1. wurtzite-structure AlN containing 25 at.% magnesium and 8.33 at.% molybdenum relative to total cations, unstressed, one Al₃₂Mg₁₂Mo₄N₄₈ SQS, uniform polarity inversion across the flat-layer hexagonal state: DFT-PBEsol (remark: not checked against measurements; an electronic state is unsure; a structure wasn't relaxed in its final electronic state; sensitive to the k-mesh or electronic state) ferroelectric switching energy barrier 80.2 meV per formula unit, ΔE(reversed − initial), same dopant site occupancy 22.2 meV per formula unit
2. Ba-doped polar orthorhombic HfO₂ (Pca2₁) with Ba on 3.12% of cation sites and charge-compensating vacancies on 1.56% of O sites, (001) thin film, -2% epitaxial strain, one Hf₃₁BaO₆₃ SQS supercell, lowest unconstrained path found for ferroelectric switching of 32 f.u.: DFT (LDA) (remark: not checked against measurements; the path passes a structure below both polar states) ferroelectric switching energy barrier 31.3 meV per formula unit
3. Er-doped polar orthorhombic HfO₂ (Pca2₁) with Er on 6.25% of cation sites and charge-compensating vacancies on 1.56% of O sites, 0 GPa, one Hf₃₀Er₂O₆₃ quasirandom supercell, spatially uniform +P to −P switching, tetragonal pathway: DFT-r2SCAN (remark: not checked against measurements; the tetragonal structure is distorted) ferroelectric switching energy barrier 65.9 meV per formula unit, ΔE(reversed − initial), same dopant site occupancy 15.5 meV per formula unit, ferroelectric polarization P_s along c, half of the total reversal 2P_s 47.7 μC/cm2
4. wurtzite Al0.75Sc0.25N with Ga on 8.33% of the cation sites, (0001) film at -1% biaxial strain, one quasi-random Al32Sc12Ga4N48 cell, lowest unconstrained path found for polarization reversal in 48 formula units: HSE06 on r²SCAN+rVV10 geometries (remark: not checked against measurements) ferroelectric switching energy barrier 81.9 meV per formula unit